formula  case  functional  remark  shortest bond of Y (at its best place at the wall) [Å]  Bader charge of Y (at its best place at the wall) [e]  shortest bond of Y (in its preferred domain) [Å]  Bader charge of Y (in its preferred domain) [e]
Y on the Zr sublattice paired with a missing O atom at the 180° ferroelectric domain wall on (010) in polar orthorhombic (Pca2₁) ZrO2  tetragonal distortion in antiphase across a Pbca-like boundary, polar layers not offset, net charge +1, pair at nonpolar parent coordinates (0, 0, 0) and (0.25, -0.25, -0.25), O site of coordination number 3, 54 Å² of boundary per pair  r2SCAN+rVV10  the defect changes its form as the wall passes  2.24  2.27  2.24  2.27
Y in place of Hf paired with a vacancy of O at the 180° domain wall on (010) in polar orthorhombic (Pca21) HfO2  with the tetragonal pattern reversed and the polar layers in register, which is locally Pbca, charge +1, defect at (0, 0, 0) and (0.25, -0.25, -0.25) of the non-polar parent's cell, 3-fold O site, one defect per 53 Å² of wall  r2SCAN+rVV10  -  2.17  2.24  2.17  2.24